Simulation summary

- Ti₆PdC₄ (space group Cmcm): DFT-r2SCAN interband ε2 (0.5 eV) 64, interband ε2 (0.75 eV) 50, interband ε2 (1 eV) 38, interband ε2 (1.25 eV) 28, interband ε2 (1.5 eV) 17, interband ε2 (2 eV) 15
- Ta₄Nb₄Au (space group I4/mmm): DFT-r2SCAN volume 17.9 Å³/atom
- TiFeGe (space group P6̄2m): DFT-r2SCAN electrons per atom (filled shells, Ge 4p) 3.3, band centre from the Fermi level (filled shells, Ge 4p) -3.58 eV
- Na3La2NpSe6 (space group C2/m): r2SCAN+rVV10 shifted to the HSE06 gap computed onset above band gap 0.12 eV, onset of direct absorption at 10 per μm 2.79 eV, direct absorption at 589 nm 0.00 per μm, efficiency of an ideal solar cell 0.5 μm thick by direct absorption 16.1 %
- Bi3S4 (space group C2/m): r2SCAN+rVV10 shear modulus 8.2 GPa, Young's modulus 23.2 GPa, Poisson ratio 0.42, density 6.47 g/cm³, hydrostatic bulk modulus 45.2 GPa, universal anisotropy index 0.74
- BaCaSn (space group P6₃mc): DFT-r2SCAN nearest neighbours (Ca–Sn) 3.23 Å, nearest neighbours (Ba–Sn) 3.69 Å
- La₂Ni₃PdSb₄ (space group P4̄m2): DFT-r2SCAN reflectance (450 nm) 42 %, reflectance (550 nm) 48 %, reflectance (633 nm) 50 %, reflectance (650 nm) 50 %
- BiNi₂Te₃ (space group C2/m): r2SCAN+rVV10 states at the Fermi level per eV per atom of its element (Bi 6s) 0.015, states at the Fermi level per eV per atom of its element (Bi 6p) 0.31, states at the Fermi level per eV per atom of its element (Ni 3d) 0.32, states at the Fermi level per eV per atom of its element (Te 5s) 0.018, states at the Fermi level per eV per atom of its element (Te 5p) 0.34
- LaBSe₃ (space group P2₁/c): DFT-r2SCAN distance to the next valence band 0.22 eV
- TlCu(CO₃)(OH) (space group P6₃/m): r2SCAN+rVV10 shifted to the HSE06 gap refractive index at 589 nm (across c) 1.84, refractive index at 589 nm (along c) 1.91
- C₆H₆Br₂ (space group P3₂21): r2SCAN+rVV10 mean electron mass 2.40 m_e
- SrRh₂Cu (space group R3m): DFT-r2SCAN nearest neighbours (Rh–Rh) 2.50 Å, nearest neighbours (Rh–Cu) 2.55 Å, nearest neighbours (Sr–Rh) 2.94 Å